Calculated properties

rVV10 gives tetrafluorobenzene (C<sub>6</sub>H<sub>2</sub>F<sub>4</sub>) in P2<sub>1</sub>/c an electron effective mass m* of 2.46 m_e.

GGA-PBEsol predicts that Cu2Ga4S6IBr in P1 (at 4.5 GPa) has an electron effective mass m* of 0.23 m_e.

GGA-PBEsol predicts that ordered Mg<sub>0.4</sub>Hg<sub>0.6</sub>Se<sub>0.2</sub>S<sub>0.2</sub>Te<sub>0.6</sub> in C222<sub>1</sub> has an electron effective mass m* of 0.05 m_e.

rVV10 gives Pb<sub>3</sub>CdSSe<sub>3</sub> in Imm2 (-1% uniaxial strain along [100]) (remark: doubtful) an electron effective mass m* of 0.18 m_e.

r2SCAN meta-GGA gives Zn<sub>2</sub>OCl<sub>2</sub> in Fddd (+0.5% uniaxial strain along [001]) an electron effective mass m* of 0.32 m_e.

r2SCAN+D3(BJ) gives YOI in R-3m an electron effective mass m* of 1.24 m_e.

HSE06 hybrid DFT predicts that ordered Mg<sub>0.8</sub>Zn<sub>0.2</sub>Se<sub>0.2</sub>Te<sub>0.8</sub> in Cm (+0.75% biaxial strain in the (001) plane) has an electron effective mass m* of 0.18 m_e.

DFT-LDA predicts that carbon dioxide (CO<sub>2</sub>) in Pnma has an electron effective mass m* of 0.79 m_e.

GGA-PBEsol predicts that Rb<sub>2</sub>PbGe<sub>2</sub>Te<sub>4</sub> in C2/m has an electron effective mass m* of 0.22 m_e.

GGA-PBEsol gives trigonal selenium (+3% shear strain between [11-20] and [0001]) an electron effective mass m* of 0.29 m_e.

r2SCAN meta-GGA predicts that SrK6F8 in R-3 has an electron effective mass m* of 0.57 m_e.

mBJ predicts that ZrSnSi<sub>2</sub>O<sub>8</sub> in I-4 (+3% biaxial strain in the (001) plane, other dimensions held) has an electron effective mass m* of 0.58 m_e.

r2SCAN meta-GGA predicts that ordered K<sub>0.25</sub>Cs<sub>0.75</sub>I in Cmmm has an electron effective mass m* of 0.36 m_e.

GGA-PBEsol predicts that Sr2In3GaO8 in R-3m has an electron effective mass m* of 0.28 m_e.

r2SCAN meta-GGA gives K2Al2Se3S in Pm an electron effective mass m* of 0.33 m_e.

r2SCAN meta-GGA predicts that LiInGeSe<sub>4</sub> in I-4 has an electron effective mass m* of 0.23 m_e.

rMGGAC predicts that RbSbTe<sub>2</sub> in R3m has an electron effective mass m* of 0.21 m_e.

r2SCAN+D4 predicts that C5H3I2N in Fmm2 (at 2 GPa) has an electron effective mass m* of 0.76 m_e.

GGA-PBEsol predicts that La<sub>4</sub>Cu<sub>4</sub>O<sub>4</sub>SSe<sub>3</sub> in P4mm (+0.8% uniaxial strain along [110]) has an electron effective mass m* of 0.55 m_e.

r2SCAN meta-GGA gives KNa<sub>2</sub>AgO<sub>2</sub> in I4/mmm an electron effective mass m* of 0.91 m_e.

r2SCAN meta-GGA gives Ag<sub>2</sub>HfTeO<sub>6</sub> in Fm-3m an electron effective mass m* of 0.32 m_e.

r2SCAN+rVV10 gives BaZrGeO<sub>5</sub> in C2/c an electron effective mass m* of 0.56 m_e.

r2SCAN meta-GGA predicts that Cu2Ga2Se2TeS in P1 has an electron effective mass m* of 0.10 m_e.

HSE06+D3 gives chlorine (Cl) in Pbca (at 6 GPa) an electron effective mass m* of 1.08 m_e.